First-principles data

AM05 gives Cu4SiGeS6 (P1) an electron effective mass m* of 0.18 m_e.
DFT-PBEsol predicts that MgCuAgSiS4 (I-4) has a ΔHf of -0.70 eV per atom.
evGW0@r2SCAN predicts that C10H10Fe (P21/c) (at 2 gigapascals) has a calculated bandgap energy of 4.97 eV.
PET-MAD-S 1.6 (machine-learned potential) gives Zn4S3Te (R3m) an atomic volume of 21.7 A^3/atom.